r2SCAN + a Boltzmann size-effect model run on Au3Zr (#59), upper face (101), I parallel to the (101) plane and ⊥ [010], single grain, diffuse surfaces (p = 0), lattice parameters with a less than b (remark: not checked against measurements; its bulk resistivity comes from a calculation that missed its lab check) finished: electrical resistivity at T = 295 K for a square cross-section interconnect line with 5 nm width = 83.7 μΩ·cm, electrical resistivity at T = 295 K for a square cross-section interconnect line with 10 nm width = 59.3 μΩ·cm, electrical resistivity at T = 295 K for a square cross-section interconnect line with 20 nm width = 47.6 μΩ·cm
rev-vdW-DF2//r2SCAN+rVV10 run on OH-covered m-HfO2(-111) with 2.3 nm⁻² on-top and 2.3 nm⁻² bridge-bonded OH, after one-for-one F-for-OH exchange of 3.1 OH nm⁻², periodic surface cell, 1.31 nm² in area finished: vacuum level shift relative to the unmodified surface, referenced to the electrostatic potential deep in the slab = 0.57 eV
r²SCAN run on amorphous Ga-Zn-O with Ga:Zn = 1:5, Zn atom (bonded to 4 O; 2.62 Å from the defect) at interstitial H (charge +1; as a hydroxyl; nearest metals Zn at 2.4 Å, Zn at 2.5 Å, Zn at 2.5 Å, Zn at 2.6 Å and Zn at 2.6 Å) (remark: not checked against measurements; a learned potential made the glass; without the cell's charged background, about 0.2 eV higher per unit of positive charge; with the core hole its sign may differ) finished: initial-state contribution to the Zn 1s binding energy shift from the average over Zn atoms in the defect-free film = -0.17 eV, initial-state Zn 1s core-level binding energy shift relative to the same atom in the defect-free structure = 0.12 eV
PBEsol run on clean Si(001)-2×1, band of the Si-H stretch of SiH2 bonded to C and Si (2 modes per cell) at the reacting site after the step SiH3CH3(g) → SiH2CH3* + H* (at the two atoms of one dimer (bare Si and bare Si)), 2.4 nm² cell (remark: not checked against measurements; the product may have lower forms; rough, from few k-points) finished: IR band intensity per simulation cell (sum over both field directions parallel to the surface) = 260 km/mol
HSE06 run on wurtzite AlN (#186), N-on-Al antisite, charge -3, spin 1/2, about C1 symmetry, nucleus: Al with 4 N at 1.81 to 1.90 Å, 2.33 Å from the atom with the most spin (remark: the isotropic part lacks core polarization) finished: smallest-magnitude principal component of A(²⁷Al) = 1.96 MHz, intermediate-magnitude principal value of the ²⁷Al hyperfine tensor = 3.25 MHz, principal ²⁷Al hyperfine coupling of largest magnitude = 8.98 MHz
r²SCAN run on monoclinic ZrO2, complex formed by a substitutional Mg impurity at the Zr site and an O vacancy defect, defect charge 0, O site with CN = 3, host d(O–Zr) = 2.05–2.16 Å (remark: such values missed their lab check) finished: O 1s binding energy shift from the defect-free crystal in the initial-state approximation, for one atom 2.0 Å from the defect centre (lower value of 2 site types at this distance) = -0.28 eV, initial-state O 1s core-level binding energy shift relative to the pristine crystal for an atom 2.0 Å from the defect center (higher value of 2 inequivalent site types at that distance) = 0.00 eV, O 1s XPS binding energy shift from the pristine host (initial-state approximation, one atom 2.1 Å away from the defect center) = -0.47 eV, O 1s XPS binding energy shift from the pristine host (initial-state approximation, one atom 2.6 Å away from the defect center) = -0.54 eV, O 1s XPS binding energy shift from the pristine host (initial-state approximation, one atom 2.7 Å away from the defect center) = -0.42 eV, O 1s binding energy shift from the defect-free crystal in the initial-state approximation, for one atom 3.2 Å from the defect centre (lower value of 2 site types at this distance) = -0.28 eV
ωB97M-V//ωB97X-D3(BJ) run on gaseous GaCl2(OSiH3), name: dichloro(siloxo)gallium finished: weight of Ga-centered 4s orbitals in the relaxed anion's excess-electron orbital = 36 %, weight of Cl-centered 3p orbitals in the relaxed anion's excess-electron orbital = 24 %, weight of Ga-centered 4p orbitals in the relaxed anion's excess-electron orbital = 24 %, weight of O-centered 2p orbitals in the relaxed anion's excess-electron orbital = 6 %, excess-electron orbital weight outside the occupied free-atom shells (relaxed anion) = 7 %, root-mean-square (RMS) radius of the orbital occupied by the extra electron in the geometry-optimized anion = 2.0 Å
r2SCAN+rVV10 run on tetragonal polymorph of Hf0.5Zr0.5O2 (P42/nmc) with germanium replacing 6.25% of the host cations, stress-free, Hf15Zr15Ge2O64 SQS supercell, one configuration finished: cell volume divided by the number of cation sites = 33.21 Å3